When CuBC4N4 (P-43m) (-3% uniaxial strain along [001]) is calculated with PBEsol, the total (electronic + ionic) dielectric constant is 3.4.
When Zr2CoSi2 (C2/m, no. 12) (uniaxial [010] strain of +1.6%) is calculated with PET-MAD-S 1.6 (machine-learned potential) (remark: without LO-TO splitting), the highest-frequency Γ mode without LO–TO splitting is 402 cm⁻¹.
We ran vdW-DF3-opt1 on Ba2SrLa3Ca6 (I4mm, no. 107) and found that its average volume per atom is 41.8 A^3/atom.
When ordered Hg0.2Zn0.8S0.2Se0.8 (R3m, no. 160) is calculated with HSE12s, the calculated electronic band gap is 1.30 eV.